Within hybrid DFT (HSE06), Hf$_3$InP (Cmcm) (+2.4% strain applied along the [010] axis) is found to have a volume of 21 A^3/atom.
Within DFT (r2SCAN), W2Rh4CuNi (P4/nmm) is found to have a volume of 14 A^3/atom.
CaHfPb$_2$O$_6$ (P4mm) was studied in SevenNet-l3i5 (machine-learned potential), where its volume equals 15 A^3/atom.
VZnCd$_2$In$_3$ (C2/m) was studied in DFT-PBEsol, where its volume equals 21 A^3/atom.
Within DFT-PBEsol, NiRh$_2$Ge$_3$ (P$\bar{3}$m1) is found to have a volume of 14 A^3/atom.
Mg$_4$ScAlO$_7$ (P6$_3$/mmc) was studied in rigid-ion Morse (force field), where its volume equals 11 A^3/atom.
Within DFT (r2SCAN), ScNi$_4$Zn (F$\bar{4}$3m) is found to have a volume of 12 A^3/atom.
Nb$_3$Ti$_2$Mo$_2$ (R$\bar{3}$m) was studied in HISS, where its volume equals 17 A^3/atom.